Calculated properties

crystal  symmetry  theory  result
ordered K₁.₅Na₀.₅AuAs  Pm  r2SCAN+rVV10  energy spacing of the two uppermost valence bands 0.32 eV
Hf1 P5 Y4  I4/mmm  r2SCAN meta-GGA  mean Bader effective charge QB of Y 1.82 e; mean Bader effective charge QB of Hf 1.92 e; mean Bader effective charge QB of P -1.84 e
PdP₃ (palladium triphosphide)  Im3̄  r2SCAN meta-GGA  interband contribution to ε2 at 3 eV 16; interband contribution to ε2 at 5 eV 7.9
SrRhSb  Pnma  r2SCAN meta-GGA  mean Bader atomic volume of strontium 18.5 Å^3; mean Bader atomic volume of rhodium 24.5 Å^3; mean Bader atomic volume of antimony 28.0 Å^3
La8Al3Ge9  C2/m  r2SCAN meta-GGA  V/N 24.8 Å^3/atom
In1 Pt1 Sr3  C2/m  r2SCAN meta-GGA  ωp 2.53 eV; rms Fermi velocity ⟨v_F²⟩^(1/2) 4.14 ×10⁵ m/s; product of resistivity and mean free path 33.7 ×10⁻¹⁶ Ω m²; smallest intraband plasma frequency 1.98 eV; largest principal value of ωp 3.17 eV; resistivity × MFP along the best axis 23.9 ×10⁻¹⁶ Ω m²
Mo1 O2 Rb2 S2  C2/c  r2SCAN+rVV10  me* 1.50 m0
Ca2 La4 N2 Sb3  I4/mmm  r2SCAN+rVV10  minimum calcium–nitrogen bond distance d_min 2.38 Å; minimum lanthanum–nitrogen bond distance d_min 2.50 Å; minimum calcium–antimony bond distance d_min 3.18 Å; minimum lanthanum–antimony bond distance d_min 3.35 Å
Ra2Ca2Bi2O  I4/mmm  r2SCAN+rVV10 shifted to the HSE06 gap  long-wavelength index of refraction 2.96; electronic dielectric constant 8.77; real part of the complex refractive index at 589 nm 3.41; long-wavelength birefringence 0.196; refractive-index anisotropy at 589 nm 0.272; direct absorption onset at α = 1 μm⁻¹ 0.95 eV
Ba2 F6 Ni1  I4/mmm  r2SCAN+U shifted to the HSE06 gap  long-wavelength index of refraction 1.58; electronic dielectric constant 2.51; real part of the complex refractive index at 589 nm 1.60; long-wavelength birefringence 0.006; refractive-index anisotropy at 589 nm 0.007; Abbe value 78
Ir1 Mg6 Pd5  Cmmm  r2SCAN meta-GGA  (ρλ)_max (worst transport axis) 16.4 ×10⁻¹⁶ Ω m²
RbV5Se8  C2/m  r2SCAN meta-GGA  electron occupation of the 4p subshell per rubidium atom 6.0; centroid of the occupied Rb 4p PDOS (EF = 0) -11.77 eV; electron occupation of the 3d subshell per vanadium atom 3.7; centroid of the occupied V 3d PDOS (EF = 0) -2.07 eV; electron occupation of the 4p subshell per selenium atom 4.7; centroid of the occupied Se 4p PDOS (EF = 0) -3.37 eV
Ag1 Ca1 Sb1 Sr1  F4̄3m  r2SCAN shifted to the HSE06 gap with spin–orbit coupling  long-wavelength index of refraction 7.34; electronic dielectric constant 53.9; real part of the complex refractive index at 589 nm 2.79; direct absorption onset at α = 1 μm⁻¹ 0.21 eV; calculated excess of the optical onset over the energy gap 0.04 eV; direct absorption onset at α = 10 μm⁻¹ 0.46 eV
Hg1 Mg2 Te3  Cc  r2SCAN+rVV10 shifted to the HSE06 gap  calculated excess of the optical onset over the energy gap 0.03 eV; direct absorption onset at α = 10 μm⁻¹ 2.66 eV; optical absorption coefficient for vertical transitions at a wavelength of 589 nm 0.91 per μm; ideal solar cell efficiency η (thickness L = 0.5 μm, direct absorption) 19.9 %
Cu1 K1 O2 Pd1  Imma  r2SCAN meta-GGA  band gap Eg neglecting spin-orbit coupling (r2SCAN) 1.48 eV
Cu4 Ge3 Mg1 Sr2  P4̄m2  r2SCAN meta-GGA  real permittivity ε′ at 633 nm -6.0; imaginary permittivity ε″ at 633 nm 11
Ni3PtGa3Al  R3  r2SCAN meta-GGA  electron occupation of the 3d subshell per nickel atom 8.9; centroid of the occupied Ni 3d PDOS (EF = 0) -1.89 eV; electron occupation of the 5d subshell per platinum atom 9.0; centroid of the occupied Pt 5d PDOS (EF = 0) -4.17 eV; electron occupation of the 4s subshell per gallium atom 1.1; centroid of the occupied Ga 4s PDOS (EF = 0) -7.21 eV
PuGeI6  C2/m  r2SCAN+rVV10  mean Bader atomic volume of plutonium 21.1 Å^3; mean Bader atomic volume of germanium 18.9 Å^3; mean Bader atomic volume of iodine 46.7 Å^3
Mo3MnB4  Pm  r2SCAN meta-GGA  calculated electronic band gap 0.00 eV
Al3 Ir1 La3 Si2  P6̄2m  r2SCAN meta-GGA  minimum iridium–aluminum bond distance d_min 2.71 Å; minimum aluminum–silicon bond distance d_min 2.92 Å; minimum lanthanum–iridium bond distance d_min 3.00 Å
Al4 Cu2 Hf3  C2/m  r2SCAN meta-GGA  C_abs/V of a small sphere in water (400–700 nm) 14 μm²/μm³; C_abs/V of a small sphere in water (700–1350 nm) 5.7 μm²/μm³
Ge1 Ni6 Sc12  Im3̄  r2SCAN meta-GGA  bulk modulus B 82.4 GPa
Cs3 Np1 S6 Y2  C2/m  r2SCAN+rVV10  total magnetic moment per atom 0.00 μ_B/atom
K2MgUS4  P2/m  r2SCAN+rVV10  minimum uranium–sulfur bond distance d_min 2.66 Å; minimum magnesium–sulfur bond distance d_min 2.67 Å; minimum potassium–sulfur bond distance d_min 3.13 Å
Ag1 Cu2 Mg8  C2/m  r2SCAN meta-GGA  electronic density of states at the Fermi level N(EF) 0.29 per eV per atom
B4 Ru10 Sc3 Ta3  Amm2  r2SCAN meta-GGA  (ρλ)_max (worst transport axis) 23.7 ×10⁻¹⁶ Ω m²
C1 Co3 Nb3  Fd3̄m  r2SCAN meta-GGA  mean Bader effective charge QB of Nb 1.16 e; mean Bader effective charge QB of Co -0.51 e; mean Bader effective charge QB of C -1.96 e
Cu1 Rh4 Sn2 Y1  R3̄m  r2SCAN meta-GGA  R(450 nm) 46 %; R(550 nm) 50 %; R(633 nm) 48 %; R(650 nm) 48 %
Al1 Sn3 V12  Pmmm  r2SCAN with spin–orbit coupling  magnetocrystalline anisotropy constant 0.052 MJ/m³; MAE 0.0066 meV per magnetic atom
Bi2 O7 Se1  P1  r2SCAN meta-GGA  mean Bader atomic volume of bismuth 17.5 Å^3; mean Bader atomic volume of selenium 8.2 Å^3; mean Bader atomic volume of oxygen 14.6 Å^3
rutile osmium dioxide  -  r2SCAN meta-GGA  light transmittance τv of a 10 nm layer 76 %; width of the energy range where the principal components of Re ε differ in sign 0.00 eV; avg. Im ε_inter for λ from 800 to 2500 nm 28
H1 In1 O4 Se1  P1̄  r2SCAN meta-GGA  hole effective mass mh* at 18° to the [101] axis 4.9 m0; hole effective mass mh* at 10° to the [111̄] axis 5.8 m0; hole effective mass mh* at 25° to the [11̄1̄] axis 6.8 m0